Computed values

PO/NbSi2(10-12) (Si-terminated) was studied in RPBE//rev-vdW-DF2 (remark: the same calculation in rev-vdW-DF2 missed its lab check; some starts fell apart, so it may be short-lived), where its formation energy (gas-phase references: H2O, PH3, H2) equals -0.55 eV. the aqueous cleavage of the Hf-N bond of Hf(NH2)3-NHHf(NH2)3 (a cluster model of a nitrogen-rich nitride of Hf) by HF with H3O⁺ (pathway with the new ligand coordinating to the metal first, 3 additional explicit waters, preformed etchant complex at 1 mol/L) was studied in ωB97M-V/C-PCM//B3LYP-D4 (remark: this method missed its lab check; includes the metal's uptake of water; the metal may hold too few waters; forms with a further bridge, which can be much lower, were left out), where its Gibbs free energy of the reactant complex relative to the separated reactants at 25 °C equals -590.6 kJ mol⁻¹, its free energy of the Hf–F bond-forming transition state TS1 relative to the isolated reactants at 25 °C equals -578.1 kJ mol⁻¹, its free energy at 25 °C of the intermediate with the bond unbroken and a new non-aqua ligand on the metal centre, relative to the isolated reactants equals -662.8 kJ mol⁻¹, its Gibbs free energy change ΔG on going from the separated reactants to the second TS (Hf–N scission) at 25 °C equals -625.0 kJ mol⁻¹ and its relative Gibbs energy of the post-reaction complex (25 °C, separated reactants as zero) equals -646.4 kJ mol⁻¹. W on In's site near the interface of amorphous HfO2 on amorphous In3GaZn2O8 (3.0 Å into the amorphous In3GaZn2O8 from interface 1) was studied in HISS (remark: one site in one model; shallow levels aren't counted), where its q(EF = E_VBM), a-In3GaZn2O8 equals 3 e and its q(EF = E_CBM), a-In3GaZn2O8 equals 2 e. A surface Ru atom (bonded to H and 9 Ru; level with the adsorbate-free surface's top heavy atom; one of 6 alike) beside reacted GeH4 (split into GeH (on Ru) and 3 × H (on Ru)) on bare (0001)-oriented ruthenium surface (θ = 0.99 nm⁻²) was studied in r²SCAN ΔSCF on r²SCAN+rVV10 geometries (remark: its lab check passed, but had no case like this; other products may be lower), where its Ru 3d5/2 core-level binding energy (CLBE, Fermi-level reference, aligned to one measured peak) equals 279.70 eV, its Ru 3d5/2 binding energy shift relative to the substrate peak equals -0.30 eV, its initial-state component of the Ru 3d5/2 binding energy shift with respect to the substrate line equals -0.22 eV and its final-state (screening) contribution to the Ru 3d5/2 binding energy shift from the substrate line equals -0.08 eV.